First-principles data

According to r2SCAN meta-GGA, triclinic Cr2Zr2TiO12 (space group P-1, no. 2) has a bulk modulus B_0 of 102 GPa.
According to r2SCAN meta-GGA, monoclinic W3Te2Se4 (space group C2/m, no. 12) has a bulk modulus B_0 of 31 GPa.
According to DFT (PBEsol), monoclinic Mo2Pd (space group P21/m, no. 11) has a bulk modulus B_0 of 259 GPa.
At the r2SCAN+rVV10 level, orthorhombic Sc2TeSe2 (space group Fdd2, no. 43) shows a bulk modulus B_0 of 50 GPa.
At the r2SCAN meta-GGA level, hexagonal ZrTa2C3 (space group P63/mmc, no. 194) shows a bulk modulus B_0 of 292 GPa.
At the r2SCAN meta-GGA level, V3Co4Be7Si (space group Fm-3m) shows a bulk modulus B_0 of 193 GPa.
At the r2SCAN+rVV10 level, monoclinic NaGeSi2As3 (space group C2/m, no. 12) shows a bulk modulus B_0 of 29 GPa.
At the r2SCAN meta-GGA level, trigonal ScHf2N (space group P-3m1, no. 164) shows a bulk modulus B_0 of 133 GPa.
At the r2SCAN+rVV10 level, monoclinic MgUO2Cl4 (space group C2/m, no. 12) shows a bulk modulus B_0 of 27 GPa.
According to r2SCAN+rVV10, orthorhombic Mg3In4 (space group Cmmm, no. 65) has a bulk modulus B_0 of 49 GPa.
According to r2SCAN+rVV10, rock-salt LaS has a bulk modulus B_0 of 88 GPa. Experimentally, LaS (Fm-3m) has a bulk modulus of 83 GPa (fcc).
According to r2SCAN meta-GGA, rhombohedral Hf3Sn2C2 (space group R-3m, no. 166) has a bulk modulus B_0 of 140 GPa.
At the r2SCAN+rVV10 level, BiZnF7 (space group Imma) shows a bulk modulus B_0 of 25 GPa.
According to r2SCAN+rVV10, tetragonal Ca5Ag3 (space group I4/mcm, no. 140) has a bulk modulus B_0 of 33 GPa.
According to r2SCAN meta-GGA, trigonal Li4PtAg4Sn3 (space group P3m1, no. 156) has a bulk modulus B_0 of 74 GPa.
According to r2SCAN+rVV10, L10 PdZn (space group P4/mmm, no. 123) has a bulk modulus B_0 of 170 GPa.